First-principles data

Crystal	Symmetry	Case	Method	Remark	Result	observed
TaSiC2	P3m1	P3m1 order with 38% unlike pairs	GGA-PBE	doubtful: the average over energy may be far from the value at the Fermi level itself, and can even change the other way	DOS within ~0.4 eV of E_F 0.324 states/eV per atom	-
NiAs-type CrSb	P63/mmc	started as P63/mmc	r²SCAN	-	DOS within ~0.4 eV of E_F 0.414 states/eV per atom; spin polarization ratio near the Fermi energy 63.41 %; largest local magnetic moment (spin contribution) 3.327 μ_B	ordered moment 2.7 μB (hexagonal, for Cr, neutron diffraction)
TaW3S8	Cm	+2% biaxial strain in the (100) plane, other dimensions held	GGA-PBE	doubtful	DOS within ~0.4 eV of E_F 0.216 states/eV per atom	-
In2TeP	P4mm	at 1 GPa	r²SCAN	-	DOS within ~0.4 eV of E_F 0.180 states/eV per atom	-